Simulation summary

According to vdW-DF-C09, BiNi2SbO8 in Imm2 (remark: doubtful: it includes the strain energy of another functional's geometry) has an E_mix (ref. NiBiO4 and NiSbO4, both I41md) of 6.785 meV atom⁻¹.